Simulation summary

We ran VASP (PBEsol, Makov-Payne) on 3-fold coordinated V$_O$ with a neighboring Sn atom in HfO$_2$ for Δμ(O) = −3.9 eV and found that its depth of the first electron is 1.80 eV, its optical depth of the first electron is 3.15 eV, its correlation energy U is -0.512 eV and its binding energy is 0.393 eV. We ran our DFT code (r2SCAN, Freysoldt) on vacancy on a fourfold site next to Sn and Ga in Y$_2$O$_3$ at a relative chemical potential Δμ(O) of −2 eV and found that its depth of the first electron is 2.80 eV and its optical depth of the first electron is 4.33 eV. When fourfold F beside Ge and Mg in ZrO2 at Δμ(O) = −3 eV is calculated with HSE, the depth of the first electron is 1.19 eV and the optical depth of the first electron is 2.60 eV.